DFT results

Task: estimate the DFT-r2SCAN result for ZnInGaHfN4 (Pm).
Answer: average of the 4 shortest interatomic distances from the Hf site 2.049 Å

Q: What does DFT-r2SCAN give for Ag2HgHfSTe3 (Cm)?
A: The average of the 4 shortest interatomic distances from the Hf site is 2.661 Å.